optB88-vdW//r²SCAN+rVV10 predicts that the reaction [CH3O3S]* + Mo(CO)6 → [CH3O3S]Mo(CO)5* + CO at a full inhibitor layer of methanesulfonic acid (bound by MeSO3H → CH3SO3* + ½ H2; 5.6 per nm²), less one molecule per cell, on bare (100) face of TiN (cell footprint 1.78 nm²) (remark: not checked against measurements) has a transition-state energy (relative to the separated reactants) of 0.43 eV, an activation barrier (from the adsorbed state) of 1.42 eV, a reaction energy (from the separated reactants to the adsorbed products) of -0.39 eV and a reaction energy (from the separated reactants to the separated products) of 0.52 eV. optB88-vdW//r²SCAN+rVV10 predicts that the reaction HfCp2Me2 → HfC11H13* + CH3* (HfCp2Me2 = bis(cyclopentadienyl)dimethylhafnium) at a full inhibitor layer of butanethiol (bound by BuSH → C4H9S* + ½ H2; 6.1 per nm²), less one molecule per cell, on clean (111) surface of copper (cell footprint 1.48 nm²) (remark: not checked against measurements; a surface atom is drawn up, over an unknown barrier; from a constrained structure, not a true saddle; the inhibitors move aside, over an unknown barrier) has a transition-state energy (relative to the separated reactants) of 4.63 eV, an activation barrier (from the adsorbed state) of 5.43 eV and a shift of the transition-state energy by the inhibitor (inhibited less uninhibited surface, each at its best site) of 4.67 eV. r²SCAN+rVV10 gives the reaction SiH2(NEt2)2 → SiH2(NEt2)* + NEt2* (SiH2(NEt2)2 = bis(diethylamino)silane) at a full inhibitor layer of butanethiol (bound by BuSH → C4H9S* + ½ H2; 6.1 per nm²), less one molecule per cell, on clean (110) surface of tungsten (cell footprint 1.48 nm²) (remark: not checked against measurements; the inhibitors move aside, over an unknown barrier; the reference layer relaxed to a lower form; the top may be a constrained point on the way into the layer) a transition-state energy (relative to the separated reactants) of 2.71 eV and a shift of the transition-state energy by the inhibitor (inhibited less uninhibited surface, each at its best site) of 6.37 eV. rev-vdW-DF2//r²SCAN+rVV10 predicts that the reaction Ru(tmm)(CO)3 → Ru(tmm)(CO)2* + CO (Ru(tmm)(CO)3 = tricarbonyl(trimethylenemethane)ruthenium) at a full inhibitor layer of aniline (bound by aniline + OH* → C6H6N* + H2O; 2.7 per nm²) on amorphous MoO3 with 4.1 OH/nm² (model of the native oxide on Mo) (cell footprint 1.46 nm²) (remark: not checked against measurements; from a constrained structure, not a true saddle; one patch of a glass that a learned potential made) has a transition-state energy (relative to the separated reactants) of 1.07 eV, an activation barrier (from the adsorbed state) of 1.77 eV and a shift of the transition-state energy by the inhibitor (inhibited less uninhibited surface, each at its best site) of 0.21 eV. rev-vdW-DF2//r²SCAN+rVV10 predicts that the reaction TiBr4 → TiBr3* + Br* at a full inhibitor layer of (dimethylamino)trimethylsilane (bound by SiMe3(NMe2) → SiC5H14N* + ½ H2; 1.9 per nm²) on clean (0001) surface of ruthenium (cell footprint 1.57 nm²) (remark: not checked against measurements; the inhibitors move aside, over an unknown barrier; the top may be a constrained point on the way into the layer) has a transition-state energy (relative to the separated reactants) of -0.26 eV and a shift of the transition-state energy by the inhibitor (inhibited less uninhibited surface, each at its best site) of 3.48 eV. r²SCAN+rVV10 predicts that the reaction Hf(NO3)4 → Hf(NO3)3* + NO3* at a full inhibitor layer of aniline (bound by aniline + OH* → C6H6N* + H2O; 4.2 per nm²) on OH-terminated amorphous HfO2 (6.7 OH nm⁻²) (cell footprint 1.19 nm²) (remark: not checked against measurements; a higher saddle may lie on the way; from a constrained structure, not a true saddle; one patch of a glass that a learned potential made) has a transition-state energy (relative to the separated reactants) of 1.85 eV and a shift of the transition-state energy by the inhibitor (inhibited less uninhibited surface, each at its best site) of 4.13 eV. r²SCAN+rVV10 predicts that the reaction O-H* + Ru(EtCp)2 → O-Ru(EtCp)* + EtCpH (Ru(EtCp)2 = bis(ethylcyclopentadienyl)ruthenium) at a full inhibitor layer of (dimethylamino)dimethyl(octyl)silane (bound by SiMe2(nOct)(NMe2) + H* → SiC10H23* + C2H7N; 2.8 per nm²) on OH-terminated amorphous SiO2 (4.1 OH nm⁻²) (cell footprint 1.45 nm²) (remark: not checked against measurements; from a constrained structure, not a true saddle; one patch of a glass that a learned potential made; the slab has a lower form) has a transition-state energy (relative to the separated reactants) of 6.64 eV and an activation barrier (from the adsorbed state) of 7.71 eV. rev-vdW-DF2//r²SCAN+rVV10 gives the reaction O-H* + MoCl5 → O-MoCl4* + HCl at a full inhibitor layer of trimethoxy(phenyl)silane (bound by SiPh(OMe)3 + H* → SiC8H11O2* + CH4O; 1.8 per nm²) on amorphous Al2O3 with 7.2 OH per nm² (1.11 nm² cell) (remark: not checked against measurements; one patch of a glass that a learned potential made; the slab has a lower form) a transition-state energy (relative to the separated reactants) of 0.46 eV, an activation barrier (from the adsorbed state) of 1.25 eV, a shift of the transition-state energy by the inhibitor (inhibited less uninhibited surface, each at its best site) of 1.47 eV, a reaction energy (from the separated reactants to the adsorbed products) of 0.00 eV and a reaction energy (from the separated reactants to the separated products) of -0.05 eV.